Simulation summary

tetragonal Rb2NiF5 (P4/mmm) / r²SCAN+U / max. atomic moment: 0.91 Bohr magnetons / magnetization: 0.00 T / energy advantage of parallel spin alignment over the best alternative arrangement: -73.4 meV per magnetic atom
cubic FeSi2 (Fm-3m) / DFT (PBE) / max. atomic moment: 0.18 Bohr magnetons / magnetization: 0.06 T / absolute DOS spin polarization at EF: 0.0 % / energy advantage of parallel spin alignment over the best alternative arrangement: 2 meV per magnetic atom
monoclinic MnCrO3(OH) (P2_1) / r²SCAN+U / max. atomic moment: 2.56 Bohr magnetons / magnetization: 0.00 T / energy advantage of parallel spin alignment over the best alternative arrangement: -5.4 meV per magnetic atom
CoRu2O4 (Fd-3m) / r²SCAN+U (remark: the magnetic order is undecided) / max. atomic moment: 2.44 Bohr magnetons / magnetization: 0.30 T / absolute DOS spin polarization at EF: 100 % / energy advantage of parallel spin alignment over the best alternative arrangement: -8 meV per magnetic atom
tetragonal Cs4Mn2PdF12 (I4_1/amd) / r²SCAN+U / max. atomic moment: 3.23 Bohr magnetons / magnetization: 0.00 T / energy advantage of parallel spin alignment over the best alternative arrangement: -3 meV per magnetic atom
tetragonal KVFeAs2 (I-4m2) / r2SCAN meta-GGA (remark: the magnetic order is undecided) / max. atomic moment: 3.09 Bohr magnetons / magnetization: 0.21 T / absolute DOS spin polarization at EF: 100 %
orthorhombic CoRhGe (Cmcm) / DFT (PBEsol) / max. atomic moment: 1.12 Bohr magnetons / magnetization: 0.00 T / absolute DOS spin polarization at EF: 0.0 % / energy advantage of parallel spin alignment over the best alternative arrangement: -39 meV per magnetic atom
triclinic AgTcF7 (P-1) / r²SCAN+rVV10 / max. atomic moment: 1.04 Bohr magnetons / magnetization: 0.28 T
tetragonal CoMnO4 (I4_1md) / r2SCAN meta-GGA / max. atomic moment: 2.32 Bohr magnetons / magnetization: 0.22 T / absolute DOS spin polarization at EF: 98 % / energy advantage of parallel spin alignment over the best alternative arrangement: -10 meV per magnetic atom
triclinic LiWF6 (P-1) / r²SCAN+U (remark: the magnetic order is undecided) / max. atomic moment: 0.45 Bohr magnetons / magnetization: 0.11 T / energy advantage of parallel spin alignment over the best alternative arrangement: 0.0 meV per magnetic atom
orthorhombic URhB4 (Cmmm) / r2SCAN meta-GGA (remark: the magnetic order is undecided) / max. atomic moment: 1.76 Bohr magnetons / magnetization: 0.42 T / absolute DOS spin polarization at EF: 56 % / energy advantage of parallel spin alignment over the best alternative arrangement: 3 meV per magnetic atom
Ca2MgMn6P6 (R-3) / r²SCAN+rVV10 / max. atomic moment: 3.83 Bohr magnetons / magnetization: 0.00 T / energy advantage of parallel spin alignment over the best alternative arrangement: -430 meV per magnetic atom
tetragonal Hf2Co5NiB2 (P4/mbm) / r2SCAN meta-GGA (remark: the magnetic order is undecided) / max. atomic moment: 0.93 Bohr magnetons / magnetization: 0.17 T / absolute DOS spin polarization at EF: 49 % / energy advantage of parallel spin alignment over the best alternative arrangement: -8 meV per magnetic atom
LaNi6P2 (Cmcm) / r2SCAN meta-GGA / max. atomic moment: 0.59 Bohr magnetons / magnetization: 0.00 T / absolute DOS spin polarization at EF: 0.0 % / energy advantage of parallel spin alignment over the best alternative arrangement: -12 meV per magnetic atom
triclinic BaPbLaFeO6 (P1) / HSE06 hybrid DFT / max. atomic moment: 4.00 Bohr magnetons / magnetization: 0.00 T / energy advantage of parallel spin alignment over the best alternative arrangement: -45 meV per magnetic atom
Gd2In (P63/mmc) / r²SCAN+rVV10 / max. atomic moment: 7.52 Bohr magnetons / magnetization: 2.10 T / absolute DOS spin polarization at EF: 37 % / energy advantage of parallel spin alignment over the best alternative arrangement: 7 meV per magnetic atom
orthorhombic Cr2Te2I (Pnma) / r²SCAN+rVV10 / max. atomic moment: 3.67 Bohr magnetons / magnetization: 0.61 T / absolute DOS spin polarization at EF: 100 % / energy advantage of parallel spin alignment over the best alternative arrangement: 31.3 meV per magnetic atom
Mn2Ni4GaSn (R-3m) / r2SCAN meta-GGA / max. atomic moment: 3.70 Bohr magnetons / magnetization: 1.02 T / absolute DOS spin polarization at EF: 26 % / energy advantage of parallel spin alignment over the best alternative arrangement: 8 meV per magnetic atom
tetragonal BaMnO2 (I-42d) / r²SCAN+rVV10 / max. atomic moment: 3.82 Bohr magnetons / magnetization: 0.00 T / energy advantage of parallel spin alignment over the best alternative arrangement: -109 meV per magnetic atom
tetragonal RbCuF4 (P4/mbm) / r2SCAN meta-GGA / max. atomic moment: 1.10 Bohr magnetons / magnetization: 0.00 T / energy advantage of parallel spin alignment over the best alternative arrangement: -219 meV per magnetic atom
monoclinic CsFe2P5O16 (Pc) / r²SCAN+U / max. atomic moment: 4.05 Bohr magnetons / magnetization: 0.00 T / energy advantage of parallel spin alignment over the best alternative arrangement: -11 meV per magnetic atom
tetragonal MnHfN2 (P4/mmm) / r2SCAN meta-GGA / max. atomic moment: 3.74 Bohr magnetons / magnetization: 1.12 T / absolute DOS spin polarization at EF: 25 % / energy advantage of parallel spin alignment over the best alternative arrangement: 20 meV per magnetic atom
orthorhombic Sc2NiSi2 (Immm) / r2SCAN meta-GGA / max. atomic moment: 0.12 Bohr magnetons / magnetization: 0.07 T / absolute DOS spin polarization at EF: 3 % / energy advantage of parallel spin alignment over the best alternative arrangement: 3 meV per magnetic atom
KNiMoF6 (F-43m) / r²SCAN+U / max. atomic moment: 1.77 Bohr magnetons / magnetization: 0.44 T / energy advantage of parallel spin alignment over the best alternative arrangement: 10 meV per magnetic atom
rhombohedral La4Mn3O12 (R-3) / r2SCAN meta-GGA / max. atomic moment: 2.31 Bohr magnetons / magnetization: 0.00 T / energy advantage of parallel spin alignment over the best alternative arrangement: -18 meV per magnetic atom
rhombohedral Nb3VO6 (R-3) / DFT (PBE) / max. atomic moment: 0.95 Bohr magnetons / magnetization: 0.09 T / absolute DOS spin polarization at EF: 97 % / energy advantage of parallel spin alignment over the best alternative arrangement: 18 meV per magnetic atom
orthorhombic FeRhIr (Cmmm) / r2SCAN meta-GGA / max. atomic moment: 3.20 Bohr magnetons / magnetization: 0.00 T / absolute DOS spin polarization at EF: 0.0 % / energy advantage of parallel spin alignment over the best alternative arrangement: -55.9 meV per magnetic atom
tetragonal ThMnAl (P4/nmm) / r2SCAN meta-GGA / max. atomic moment: 3.69 Bohr magnetons / magnetization: 0.00 T / absolute DOS spin polarization at EF: 0.0 % / energy advantage of parallel spin alignment over the best alternative arrangement: -90 meV per magnetic atom
tetragonal Ba3Fe2O6 (I4/mmm) / r2SCAN meta-GGA / max. atomic moment: 3.57 Bohr magnetons / magnetization: 0.00 T / energy advantage of parallel spin alignment over the best alternative arrangement: -227 meV per magnetic atom
rhombohedral V2Fe4AlSi (R-3m) / r2SCAN meta-GGA / max. atomic moment: 1.00 Bohr magnetons / magnetization: 0.00 T / absolute DOS spin polarization at EF: 0.0 % / energy advantage of parallel spin alignment over the best alternative arrangement: -8 meV per magnetic atom
monoclinic Cs3CoO3(O2) (C2/m) / r²SCAN+U / max. atomic moment: 2.85 Bohr magnetons / magnetization: 0.00 T / energy advantage of parallel spin alignment over the best alternative arrangement: -167 meV per magnetic atom
trigonal MnPd3Al2 (P-3m1) / r2SCAN meta-GGA / max. atomic moment: 4.12 Bohr magnetons / magnetization: 0.00 T / absolute DOS spin polarization at EF: 0.0 % / energy advantage of parallel spin alignment over the best alternative arrangement: -36.1 meV per magnetic atom